We ran DFT-PBE on the Pt_Au defect in PdAu (space group R-3m) (25% Pt doping, in-plane biaxial strain of +1%, (0001) orientation (pseudocubic {111})) (remark: doubtful) and found that its average DOS within approximately ±0.4 eV of the Fermi level is 0.945 states/eV per atom.

When the Sb_Ti defect in KLaTi2O6 (space group P4/mmm) (25% Sb-doped) is calculated with hybrid DFT (HSE06) (remark: doubtful), the cell spin magnetic moment is 0.500 μ_B and the largest local magnetic moment (spin contribution) is 0.323 μ_B.

When the In_Mo defect in 2H-MoSe2 (1 in every 8 substituted) is calculated with PBE+D3(BJ), the lattice parameter along the a axis is 3.328 Å, the c-axis lattice parameter is 12.70 Å, the ⟨dNN⟩ (dopant site, 6-fold coordination) is 2.690 Å and the ΔV_atom/V_atom is 2.896 %.

We ran vdW-DF-cx on a 2D slab of CdCl2-type CoCl2 (4-layer slab) and found that its net magnetization is 1.00 Bohr magnetons per atom.

When MgCd2Zn3O6 (space group P31m) is calculated with WC, the calculated E_gap is 0.55 eV.

When ThFePb (space group P-62m) is calculated with DFT-PBEsol, the mean atomic volume is 21.4 Å³/atom.

We ran DFT-PBE on Be10ZnCdO12 (space group P1) and found that its volumetric mass density is 3.925 g cm⁻³, its mean nearest-neighbour distance is 1.676 Å, its lattice parameter along the a axis is 5.389 Å, its lattice constant b is 5.389 Å, its c-axis lattice parameter is 7.686 Å and its mean Zn–neighbor distance (4 nearest neighbors) is 1.964 Å.

We ran DFT (r2SCAN) on PdCo2Si6 (space group P-3m1) and found that its lattice parameter along the a axis is 3.774 Å, its c-axis lattice parameter is 9.869 Å, its volumetric mass density is 5.359 g cm⁻³, its mean nearest-neighbour distance is 2.286 Å and its closest atom–atom distance is 2.226 Å.

When La4BiSb (space group I4mm) is calculated with SevenNet-0 (machine-learned potential), the lowest q = 0 optical phonon frequency ν_opt (minus sign if imaginary) is 41.66 cm⁻¹.

When the V_B[0] defect in BaInBO3F2 (space group P-62c) (48-atom supercell, referenced to the pure elements) is calculated with MACE-MPA-0 (machine-learned potential), the defect formation enthalpy ΔHf is 7.78 eV.

We ran HSE06@PBE on the (110) facet of HfZrO4 (space group I4_1/a) (3.6 Å slab) and found that its calculated E_gap is 5.55 eV.

We ran DFT-PBEsol on the Zr_Ta defect (site 1 of 2) in NaLiTa2O6 (space group R3) (1 in every 8 substituted) (remark: doubtful) and found that its cell spin magnetic moment is 0.999 μ_B and its largest local magnetic moment (spin contribution) is 0.098 μ_B.

When InTe (space group P-6m2) is calculated with PBE+D3(BJ) (remark: doubtful: the gap is so narrow that the bands may be inverted), the mh* (harmonic average over directions) is 0.071 m_0. Measurements on InTe (tetragonal, I4/mcm) find a hole mass of 0.26 m_e.

When HfTiN2 (space group P-6m2) is calculated with DFT (LDA) (remark: doubtful), the average vF is 4.338 10⁵ m/s.

When the (11-20) facet of wurtzite BP (7.9 Å slab) is calculated with RPBE (remark: doubtful: it includes the strain energy of another functional's geometry), the specific surface energy is 1.54 J m⁻².

We ran DFT-PBE on O substituting for N in Ge3N4 (space group I-43d) (1 in 16) (remark: doubtful) and found that its substitution energy is -0.70 eV.

When the O_i[0] defect in trigonal Te (27-atom supercell, referenced to the pure elements) is calculated with DFT (LDA) (remark: doubtful: it includes the strain energy of another functional's geometry), the defect formation enthalpy ΔHf is -1.10 eV.

When HfTa4C5 (space group C2/m) is calculated with DFT-PBE, the average DOS within approximately ±0.4 eV of the Fermi level is 0.278 states/eV per atom.

When the O_N defect (site 2 of 4) in GeSi2N4 (space group P2_1/m) (1 in every 16 substituted) is calculated with PBE+D3, the calculated largest gap near EF is 1.968 eV and the calculated E_gap (HOMO-LUMO) is 0.232 eV.

We ran r²SCAN+D3(BJ) on Sb substituting for S (site 1 of 3) in TaMoS3Se (space group P3m1) (1 in 12) and found that its average DOS within approximately ±0.4 eV of the Fermi level is 0.312 states/eV per atom.

When the N_O defect (site 3 of 3) in HfSn3O8 (space group C2/m) (4.17% N-doped) is calculated with DFT-PBE, the lattice parameter along the a axis is 9.705 Å, the lattice constant b is 6.497 Å, the c-axis lattice parameter is 4.852 Å, the ⟨dNN⟩ (dopant site, 3-fold coordination) is 2.138 Å and the ΔV_atom/V_atom is 0.631 %.

When the Pb_Al defect (next to 2 Al, 4 Cu and 4 Ru) in RuCuAl3 (space group I4mm) (1 in every 15 substituted) is calculated with DFT-PBE, the substitution energy is 2.52 eV.

When the (11-20) surface of AlCu2InO4 (space group P-3m1) (4.7 Å film) is calculated with HSEsol, the calculated E_gap is 1.47 eV.

We ran PBE0@PBE on SnSi2Ge3 (space group Imm2) and found that its calculated direct gap Eg,dir is 1.844 eV.